Compound; Space group; Case; Functional; Remark; ΔE_sub [eV]
InGaN2; R3m; Ge substituting for Ga, 1 in 7; revPBE; doubtful: it includes the strain energy of another functional's geometry; 0.94
LaAu; Cmcm; substitutional potassium impurity at the lanthanum site (K_La), 1 out of 12; PET-OMat-S (machine-learned potential); -; 1.45
Mo4S6SeTe; Pm; substitutional bismuth impurity at the sulfur site (Bi_S) (site 5 of 6), 1 out of 12; PET-OMat-S+D3(BJ) (machine-learned potential); -; 1.92
chalcopyrite CuInS2; -; substitutional zinc impurity at the copper site (Zn_Cu), 1 out of 8; PBE; -; 0.04
WMoSSe3; P3m1; Sb substituting for Se (site 2 of 3), 1 in 12; PBE+D3(BJ); -; 2.07
cubic Hf3N4; I-43d; C substituting for N, 1 in 16; MACE-MPA-0+D3(BJ) (machine-learned potential); -; 3.17
Ge6STe5; P1; substitutional indium impurity at the germanium site (In_Ge) (site 1 of 6), 1 out of 12; LDA; doubtful: it includes the strain energy of another functional's geometry; -0.09
Ge2Sb4SeTe7; P1; Bi substituting for Sb (site 3 of 4), 1 in 8; rVV10; -; -0.22
Zr2IrAuSn2; R3m; substitutional iron impurity at the iridium site (Fe_Ir), 1 out of 4; optB88-vdW; doubtful: it includes the strain energy of another functional's geometry; 1.78
ordered Hf0.25Ti0.75O2; Cmmm; substitutional niobium impurity at the titanium site (Nb_Ti) (site 1 of 2), 1 out of 6; WC; -; 1.65
pyrite-type SiP2; Pa-3; substitutional germanium impurity at the silicon site (Ge_Si), 1 out of 8; SevenNet-l3i5 (machine-learned potential); -; 0.53
Co3NiGeSi3; R3; substitutional copper impurity at the germanium site (Cu_Ge), 1 out of 4; r2SCAN+SOC; doubtful: it includes the strain energy of another functional's geometry; -0.36
WMoS2Se2; P-6m2; substitutional tellurium impurity at the selenium site (Te_Se), 1 out of 8; rev-vdW-DF2; -; 0.95
Rb5CuSe3; P31m; Te substituting for Se, 1 in 9; r2SCAN+D4; doubtful: it includes the strain energy of another functional's geometry; 0.26
TaNb2CN2; P3m1; substitutional tin impurity at the niobium site (Sn_Nb) (next to 3 C and 3 N), 1 out of 8; SevenNet-0 (machine-learned potential); -; 3.72
Ru4Ge3Si; R3; Bi substituting for Si, 1 in 4; MACE-MPA-0 (machine-learned potential); -; 2.67
InSb3Se2Te4; P1; substitutional phosphorus impurity at the selenium site (P_Se) (next to 1 In and 2 Sb), 1 out of 6; PBE+D3; doubtful: it includes the strain energy of another functional's geometry; 1.28
LiInBr2I2; P2/m; substitutional zinc impurity at the indium site (Zn_In), 1 out of 4; SevenNet-l3i5+D3(BJ) (machine-learned potential); -; 0.67
W6RhPt; P4/mmm; substitutional zinc impurity at the platinum site (Zn_Pt), 1 out of 4; PBEsol; -; 1.15
BaSrF2Cl2; Imma; substitutional selenium impurity at the chlorine site (Se_Cl) (9-fold site), 1 out of 8; PBE; -; 3.31
MgZn2S3; R3m; substitutional indium impurity at the zinc site (In_Zn) (site 3 of 4), 1 out of 16; PBEsol; doubtful: it includes the strain energy of another functional's geometry; 1.55
hexagonal NiSe; P63/mmc; substitutional iron impurity at the nickel site (Fe_Ni), 1 out of 16; PW91; doubtful: it includes the strain energy of another functional's geometry; 0.61
ordered In0.5Ga0.5Sb; Cm; substitutional tellurium impurity at the antimony site (Te_Sb) (next to 1 Ga and 3 In), +2% (11-20) biaxial strain ({110} of the parent cubic lattice), 1 out of 18 replaced; MACE-MPA-0 (machine-learned potential); -; -0.35
Sr2HfZrO6; I4/m; substitutional chlorine impurity at the oxygen site (Cl_O) (6-fold site), 1 out of 24; PBEsol; -; 4.84